Computed values

| Formula | Symmetry | Theory | Remark | Net magnetic moment [μB/atom] |
|---|---|---|---|---|
| Ca2LaSe | P4/nmm | r²SCAN | the magnetic order is undecided | 0.0 |
| NaReSiO6 | P2/c, No. 13 | r²SCAN | - | 0.0 |
| Mn7SiO12 | I41/acd, No. 142 | r²SCAN+U | - | 1.4 |
| ScFeC | P42/mmc | r²SCAN | - | 0.0 |